Formula, Case, Functional, Remark, Deformation energy vs. the unstressed lattice [meV per formula unit], Mean in-plane stress (positive for tension) [GPa]
TiO2 anatase, "C2/m film in (101) orientation, strained +1% along both in-plane directions", r²SCAN+rVV10, not checked against measurements, 6.5, 2.9